{"formula": "Ba2Si3O8", "sg": "P21/c", "case": "(102) surface, ending in Ba over O and O", "xc": "DFT-r2SCAN", "surface formation energy [J/m²]": 0.80}
{"formula": "GeTa₂O₆", "sg": "Cc, no. 9", "case": "self-trapped hole (STH)", "xc": "DFT-r2SCAN", "self-trapping energy EST [eV]": 0.78, "trap level above the valence band edge [eV]": 1.85, "lattice distortion energy [eV]": 1.07, "barrier height for site-to-site hopping [eV]": 0.23}